Computed values

According to HSE06 on r2SCAN geometries, a Zn atom (bonded to 3 O; to 4 O without the defect; 2.57 Å from the defect) at an O vacancy holding two H (charge +2; as one H on metal and a hydroxyl; the missing O was bonded to 2 In and 2 Zn; nearest metals In at 2.1 Å, In at 2.2 Å, Zn at 2.6 Å, Zn at 3.1 Å and Zn at 3.2 Å) in amorphous In-Ga-Zn-O (In:Ga:Zn = 2:1:3) (remark: such values missed their lab check; a learned potential made the glass) has a quadrupole coupling C_Q of ⁶⁷Zn of 44.6 MHz.
At the DFT (r2SCAN) level, a Zn atom (bonded to 4 O; 3.23 Å from the defect) at an O vacancy holding one H (charge -1; as H on metal; the missing O was bonded to 2 In and 1 Zn; nearest metals In at 1.7 Å, Zn at 1.8 Å, In at 2.6 Å, Zn at 2.8 Å and In at 3.0 Å) in a-In-Zn-O (cation ratio In:Zn = 1:5) (remark: such values missed their lab check; a learned potential made the glass; it may ionize in a larger cell; metals trap two of the electrons, and in HSE06 such forms are almost never as stable as charge +1) shows a quadrupole coupling C_Q of ⁶⁷Zn of -21.9 MHz and a field-gradient asymmetry η of 0.72.
According to LAK on r2SCAN geometries, a Zn atom (bonded to 4 O; to 5 O without the defect; 2.49 Å from the defect) at an O vacancy holding two H (charge +2; as one H on metal and a hydroxyl; the missing O was bonded to 3 In and 1 Zn; nearest metals In at 2.2 Å, In at 2.4 Å, Zn at 2.5 Å, In at 3.1 Å and In at 3.2 Å) in amorphous In-Ga-Zn-O (In:Ga:Zn = 1:3:6) (remark: such values missed their lab check; a learned potential made the glass) has a quadrupole coupling C_Q of ⁶⁷Zn of 21.9 MHz.
According to r2SCAN with semicore states, a Zn atom (bonded to 4 O at 1.90 to 2.13 Å) in amorphous In-Zn oxide (In:Zn = 1:3) (defect-free, quenched sample 5) (remark: such values missed their lab check; a learned potential made the glass) has a quadrupole coupling C_Q of ⁶⁷Zn of 25.6 MHz.
According to HSE06 on r2SCAN geometries, a Zn atom (bonded to 4 O; 3.46 Å from the defect) at interstitial H (charge -1; as H on metal; nearest metals Ga at 1.8 Å, In at 1.9 Å, Ga at 2.6 Å, In at 2.8 Å and Zn at 3.5 Å) in amorphous InGaZnO4 generated with a cooling rate of 3 K/ps (remark: such values missed their lab check; a learned potential made the glass; usually not the lowest form at this charge; includes a lasting rearrangement of the glass) has a quadrupole coupling C_Q of ⁶⁷Zn of -18.1 MHz.
According to HSE06 on r2SCAN geometries, a Zn atom (bonded to 4 O; 3.57 Å from the defect) at an O vacancy holding one H (charge +1; as H on metal; the missing O was bonded to 4 In and 1 Zn; nearest metals Zn at 2.1 Å, In at 2.3 Å, In at 2.3 Å, In at 2.5 Å and In at 2.7 Å) in amorphous In-Zn oxide (In:Zn = 2:1) (remark: such values missed their lab check; a learned potential made the glass) has a quadrupole coupling C_Q of ⁶⁷Zn of -26.7 MHz.
At the DFT (r2SCAN) level, a Zn atom (bonded to 4 O; 3.83 Å from the defect) at interstitial H (charge -1; as a hydroxyl; nearest metals Ga at 2.4 Å, Zn at 2.6 Å, Zn at 2.7 Å, Zn at 2.8 Å and Zn at 2.8 Å) in amorphous Ga-Zn oxide (Ga:Zn = 1:5) (remark: such values missed their lab check; a learned potential made the glass; metals trap two of the electrons, and in HSE06 such forms are almost never as stable as charge +1; includes a lasting rearrangement of the glass) shows a quadrupole coupling C_Q of ⁶⁷Zn of 17.8 MHz and a field-gradient asymmetry η of 0.88.
According to HSE06 on r2SCAN geometries, a Zn atom (bonded to 4 O; 3.81 Å from the defect) at an O vacancy (charge +2; the missing O was bonded to 2 In and 2 Zn; nearest metals Zn at 2.3 Å, Zn at 2.3 Å, In at 2.7 Å, In at 3.0 Å and Zn at 3.0 Å) in a-In-Zn-O (cation ratio In:Zn = 1:2) (remark: such values missed their lab check; a learned potential made the glass) has a quadrupole coupling C_Q of ⁶⁷Zn of 21.2 MHz.
According to DFT (r2SCAN), a Zn atom (with a share of the trapped electrons; neighbours O at 1.98, 1.99 and 2.04 Å; nearest metal In at 2.57 Å; 1.54 Å from the defect) at an O vacancy (charge 0; the missing O was bonded to 2 In and 2 Zn; nearest metals Zn at 1.5 Å, In at 1.9 Å, In at 2.3 Å, Zn at 2.3 Å and Zn at 3.5 Å) in amorphous In-Ga-Zn-O (In:Ga:Zn = 3:1:1) (remark: such values missed their lab check; a learned potential made the glass; it may ionize in a larger cell) has a quadrupole coupling C_Q of ⁶⁷Zn of -11.0 MHz and a field-gradient asymmetry η of 0.49.
At the HSE06 on r2SCAN geometries level, a Zn atom (bonded to 4 O; 3.39 Å from the defect) at interstitial H (charge +1; as a hydroxyl; nearest metals Ga at 2.4 Å, Ga at 2.5 Å, Ga at 2.6 Å, Zn at 2.9 Å and Zn at 3.1 Å) in a-Ga-Zn-O (cation ratio Ga:Zn = 1:1) (remark: such values missed their lab check; a learned potential made the glass; includes a lasting rearrangement of the glass) shows a quadrupole coupling C_Q of ⁶⁷Zn of -23.9 MHz.
At the LAK on r2SCAN geometries level, a Zn atom (bonded to 4 O; to 5 O without the defect; 3.93 Å from the defect) at an O vacancy (charge 0; the missing O was bonded to 3 Ga; nearest metals Ga at 1.3 Å, Ga at 1.8 Å, Ga at 2.9 Å, Zn at 3.4 Å and Ga at 3.5 Å) in amorphous Ga-Zn oxide (Ga:Zn = 2:1) (remark: such values missed their lab check; a learned potential made the glass; includes a lasting rearrangement of the glass) shows a quadrupole coupling C_Q of ⁶⁷Zn of 32.4 MHz.
At the LAK on r2SCAN geometries level, a Zn atom (bonded to 4 O; 2.34 Å from the defect) at interstitial H (charge +1; as a hydroxyl; nearest metals Zn at 2.3 Å, Zn at 2.4 Å, Ga at 2.6 Å, Zn at 2.7 Å and Zn at 3.1 Å) in a-Ga-Zn-O (cation ratio Ga:Zn = 1:2) (remark: such values missed their lab check; a learned potential made the glass; includes a lasting rearrangement of the glass) shows a quadrupole coupling C_Q of ⁶⁷Zn of 21.4 MHz.